First-principles data

At the DFT (LDA) level, LaScAl2O6 (space group P4/mmm) (+2.25% shear strain between [100] and [001]) shows a calculated smallest direct gap of 2.130 eV.
At the SevenNet-l3i5 (machine-learned potential) level, tetragonal SnAg2MgS4 (space group P-42m, #111) shows a shear modulus (Hill average) of 15.12 GPa, a Young's modulus (Hill average) of 41.30 GPa, an elastic constant C11 of 60.81 GPa, an elastic constant C12 of 46.67 GPa, an elastic constant C13 of 44.29 GPa and an elastic constant C33 of 69.79 GPa.
According to hybrid DFT (HSE06), trigonal MoHfCN (space group P3m1, #156) (remark: doubtful: it includes the strain energy of another functional's geometry) has a formation energy of -0.44 eV/atom.
According to rVV10, C14H12N2O4 (space group P-1) (at 6 GPa) (remark: doubtful: two programs disagree under rVV10) has a mean electron effective mass of 3.47 m_e.
When Pt2USi2 (P4/nmm) is measured, the ordered moment is 1.67 μB (for U). According to DFT-PBEsol, tetragonal Pt2USi2 (space group P4/nmm, #129) has a density of states within about 0.2 eV of the Fermi level of 1.725 states/eV per atom, a spin polarisation near the Fermi level of 75.40 % and a largest spin moment on one atom of 1.873 μB.
At the r2SCAN+D4 level, cubic GaAu2Mg (space group Fm-3m, #225) (+1.6% equibiaxial strain in (001)) shows a density of states within about 0.2 eV of the Fermi level of 0.269 states/eV per atom and a mean Fermi velocity of 11.62 10⁵ m/s.
At the SevenNet-0 (machine-learned potential) level, monoclinic TiMgGe2O7 (space group C2, #5) shows a volume of 12.0 Å³/atom.
At the hybrid DFT (HSE06) level, rhombohedral ordered Hg0.25Zn0.75S0.75Te0.25 (space group R3m, #160) (-1.6% equibiaxial strain in (0001)) shows a calculated band gap of 0.00 eV.
At the DFT-PBEsol level, orthorhombic ordered Cs2CuP0.5Sb0.5 (space group Amm2, #38) (remark: without LO-TO splitting) shows a highest zone-center phonon frequency of 363 cm-1.
According to SevenNet-l3i5 (machine-learned potential), monoclinic Ga2AgBa2O6 (space group C2/m, #12) has a volume of 18.5 Å³/atom.
At the hybrid DFT (HSE06) level, Ba2ZnF6 (space group I4/mmm) (-1% biaxial strain in the (110) plane) shows a volume of 15.3 Å³/atom.
At the DFT-PBEsol level, ilmenite CdSnO3 (space group R-3) (at 6 GPa) shows a volume of 12.5 Å³/atom.
Measurements on W (Im-3m) find a band gap of 0 eV (a metal, no gap). At the rMS-RPBEl level, tetragonal W (space group I4/mmm, #139) shows a calculated band gap of 0.00 eV.
At the DFT (r2SCAN) level, orthorhombic CuAg2AsS4 (space group Aem2, #39) shows a density of states within about 0.4 eV of the Fermi level of 0.521 states/eV per atom and an energy relative to the I-4 order of 93.96 meV/atom.
At the MACE-MPA-0 (machine-learned potential) level, monoclinic CeK3As2S8 (space group P21/c, #14) shows a formation energy of -0.91 eV/atom.
At the DFT (LDA) level, Co3Sn2S2 (space group R-3m) shows a formation energy of -0.44 eV/atom.
At the hybrid DFT (HSE06) level, InSbF6 (space group C2/m) (+3% uniaxial strain along [100], other dimensions held) shows a calculated smallest direct gap of 4.755 eV, a hole mass (harmonic mean over directions) of 0.964 m_e, an energy relative to the unstrained cell of 0.231 meV/atom and a uniaxial stress, positive in tension of 1.210 GPa.
According to r2SCAN+D3(BJ), monoclinic C7H8P4Te (space group P21, #4) has a density of 2.176 g/cm³, a mean distance to the nearest neighbour of 1.317 Å, a lattice constant a of 4.863 Å, a lattice constant b of 6.967 Å, a lattice constant c of 15.52 Å and a β of the conventional cell of 94.33 °.
According to rVV10, trigonal PtNbS3Se (space group P3m1, #156) has an elastic constant C33 of 42.84 GPa, an elastic constant C44 of 17.20 GPa and a Poisson's ratio (Hill average) of 0.248.
According to DFT (r2SCAN), orthorhombic Co6Hf3B3Si2Ge (space group Fmm2, #42) (-2.25% equibiaxial strain in (001)) has a longest distance from Hf to its first shell of neighbours of 3.108 Å and a strain normal to the (001) plane of 2.038 %.
At the DFT (r2SCAN) level, monoclinic Bi2RuO6 (space group C2/m, #12) (+0.8% equibiaxial strain in (100)) shows a longest distance from Bi to its first shell of neighbours of 2.697 Å and a strain normal to the (100) plane of -0.998 %.
According to MACE-MPA-0 (machine-learned potential), tetragonal MoCrNb4B4 (space group P4/m, #83) has a bulk modulus of 298 GPa.
At the hybrid DFT (HSE06) level, trigonal Zn2BaP2 (space group P-3m1, #164) shows a calculated band gap of 1.23 eV.
At the DFT (r2SCAN) level, orthorhombic CuBiBaS2Se (space group Cmcm, #63) shows a hole mass (harmonic mean over directions) of 1.343 m_e.